DFT results

Sn3Te4 (R-3m) was studied in r²SCAN+rVV10, where its shear modulus equals 10 GPa and its Young's modulus equals 27 GPa.
Within r2SCAN, carbon in an interstitial position (C_i) in SiO2 (I-42d) (remark: with one O atom pushed out of its site, with the framework broken) is found to have a binding energy of one added C atom of -4.55 eV.
Within r2SCAN, MgSb2P2O10H2 (P1) is found to have a volume of 12.9 Å³/atom.
The (110) surface of Ta4CoNi (I422) (slab: large) was studied in r2SCAN, where its adsorption energy of O by r2SCAN equals -2.84 eV.
CoLi2SiO4 (Pmn21) (gap: HSE06, wavelength: 589, thickness: 500) was studied in r²SCAN+U with independent particles and HSE06's gap, where its absorption coefficient at 589 nm equals 0.00 per μm, its limiting solar efficiency of a film 500 nm thick equals 0.0 %, its electronic permittivity by independent particles equals 2.83 and its Abbe number equals 51.7.
Within r2SCAN, TaYbSr2O6 (P21/c) (remark: the magnetic order is undecided) is found to have a largest atomic moment of 0.94 μB and a magnetisation of 0.00 T.
AuBe5-type Ni5Hf was studied in r2SCAN, where its elongation of the equilibrium shape equals 1, its flatness of the equilibrium shape equals 1, its mean surface energy of the equilibrium shape equals 2.423 J/m², its formation energy of a 5 nm particle equals -0.091 eV per atom and its sphericity of the equilibrium shape equals 0.98.
Within r2SCAN, AlB2-type NbB2 (P6/mmm) is found to have a net magnetic moment of 0.00 μB/atom.
Within r2SCAN, the (031) surface of Gd3Pt (Pnma) is found to have a surface energy of 0.95 J/m2.
Ta7Zn8BiO28 (Cm) was studied in r²SCANh, where its volume equals 13.4 Å³/atom.
Within RPA, on RPBE's structures, the (110) surface of CuAlTe2 (I-42d) (sites: 2) is found to have an adsorption energy of CO in the RPA of -0.45 eV.
Within a search for surface states (r²SCAN+rVV10), Ag3PSe4 (Pmn21) is found to have a calculated reach of empty surface states into the gap of 0.00 eV, a calculated reach of filled surface states into the gap of 0.09 eV and a calculated part of the gap that surface states fill of 0.09 eV.
Cr7Mn16CaO32 (P1) was studied in HSE06, where its formation energy equals -2.13 eV/atom.
The (1 1 0) surface plane of Cu2Nb3 (I4/mmm) (slab: large) was studied in RPBE, where its adsorption energy of H by RPBE equals -0.97 eV, its adsorption energy of N by RPBE equals -2.18 eV and its adsorption energy of H less that of N by RPBE equals 1.217 eV.
Within r²SCAN+rVV10, AgNiTi4 (P4/mmm) is found to have a density of 6.34 g/cm³, an energy above competing phases of -1 meV/atom, a cohesive energy of 4.79 eV/atom and a states at Fermi level of 0.66 per eV per atom.
Within HSE06, Li2CaO2 (P-3m1) is found to have a formation energy of -2.31 eV/atom.